First-principles data

compound	space group	case	functional	E_f [eV]
monoclinic HKO₇S₂	P2₁/c	v_K⁰, K-rich	r2SCAN	6.81
rhombohedral strontium iridium oxide Sr₂Ir₃O₈	R-3m	v_O⁰, O-rich	r2SCAN	2.78
Pb2ZrTiO6	P4mm	neutral Pb vacancy, Pb-rich	r2SCAN	4.48
hexagonal niobium nitride Nb₅N₆	P6₃/mcm	v_N⁰, N-rich	r2SCAN	2.67
Sr2Ag2In	C2/c	neutral Sr vacancy, Sr-rich	r2SCAN	2.06
orthorhombic lead titanium oxide PbTi₂O₆	Pbcn	v_O⁰, O-rich	r2SCAN	1.54
monoclinic thallium lead zirconium selenide Tl₂PbZrSe₄	C2/c	v_Pb⁰, Pb-rich	r²SCAN+rVV10	1.70
orthorhombic In₂SSe	Pmn2₁	v_Se⁰, Se-rich	r²SCAN+rVV10	2.50